Simulation summary

Compound, Symmetry, System, Functional, Magnetic moment per atom [μB per atom], experiment
FeCo10Ni, Pmm2, -, r²SCAN, 1.7, -
rhombohedral CuRhF6, R-3, -, PBEsol, 0.2, -
CaMnO2, Pmmn, at 2 GPa, r²SCAN, 1.2, -
monoclinic FeSi, P2_1/c, -, PBEsol, 0.4, "FeSi (phase not stated): saturation moment per atom = 0.1 μB (5 K, disordered alloy, per Fe atom, magnetisation measurements)"
BaIrF6, R-3m, -1.5% uniaxial strain along [11-20], PBEsol, 0.1, -
triclinic FeVSb2O8F2, P-1, -, HSE06, 0.2, -
tetragonal MnCoSn, I4mm, -, PBEsol, 1.5, "MnCoSn (Ni2In type, P63/mmc): saturation moment per atom = 0.7 μB"
cubic BaNiO3, Pm-3m, -, PBEsol, 0.3, -